DFT results

monoclinic TiNb5C5 [No. 8] / GGA-PBE / average Ti-site bond length (5 nearest neighbors) 2.177 Å